{"formula": "a bilayer of GaSe-type Ga2SeTe (Se-Ga-Ga-Te from the bottom) on GaSe-type Ga2SeTe (Te-Ga-Ga-Se from the bottom) sliding from AbbA BccB to AbbA CaaC stacking", "case": "sites lettered from the bottom, anions in capitals", "xc": "rev-vdW-DF2", "remark": "the same calculation in r2SCAN+rVV10 missed its lab check; sensitive to the choice of valence shells", "shear domain wall width (Frenkel-Kontorova model) [nm]": 3.86}
{"formula": "bilayer of MoSSe (S-Mo-Se from the bottom) on MoSSe (Se-Mo-S from the bottom) sliding from AbA BcB to AbA CaC stacking", "case": "at +2% biaxial strain, sites lettered from the bottom, anions in capitals", "xc": "DFT (LDA)", "remark": "the same calculation in r2SCAN+rVV10 missed its lab check", "shear domain wall width (Frenkel-Kontorova model) [nm]": 3.16}
{"formula": "parallel GaSe bilayer along the AbbA BccB → AbbA CaaC sliding path", "case": "at +2% biaxial strain, sites lettered from the bottom, anions in capitals", "xc": "optB86b-vdW", "remark": "the same calculation in r2SCAN+rVV10 missed its lab check; sensitive to the choice of valence shells", "shear domain wall width (Frenkel-Kontorova model) [nm]": 3.91}
{"formula": "AcBbA BcCaB to AcBbA CaAbC sliding transition in a bilayer of α-In2Se3-type In2S3 with the fourfold sides facing", "case": "under a vertical pressure of 1 GPa, sites lettered from the bottom, anions in capitals", "xc": "r²SCAN+rVV10", "remark": "this method missed its lab check; a layer's own planes slip at some shifts, so it may keep its form only by symmetry", "shear domain wall width (Frenkel-Kontorova model) [nm]": 2.97}
{"formula": "parallel GaS bilayer along the AbbA BccB → AbbA CaaC sliding path", "case": "under a vertical pressure of 8 GPa, sites lettered from the bottom, anions in capitals", "xc": "optB86b-vdW", "remark": "the same calculation in r2SCAN+rVV10 missed its lab check", "shear domain wall width (Frenkel-Kontorova model) [nm]": 1.84}
{"formula": "parallel-stacked MoSi2N4 bilayer on the sliding path from AbBcBbA BcCaCcB to AbBcBbA CaAbAaC stacking", "case": "under a vertical pressure of 4 GPa, sites lettered from the bottom, anions in capitals", "xc": "optB86b-vdW", "remark": "the same calculation in r2SCAN+rVV10 missed its lab check", "shear domain wall width (Frenkel-Kontorova model) [nm]": 4.92}
{"formula": "a bilayer of BiTeCl (Te-Bi-Cl from the bottom) on BiTeCl (Cl-Bi-Te from the bottom) sliding from AcB CaB to AcB AbC stacking", "case": "sites lettered from the bottom, anions in capitals", "xc": "r²SCAN+rVV10", "remark": "this method missed its lab check", "shear domain wall width (Frenkel-Kontorova model) [nm]": 2.92}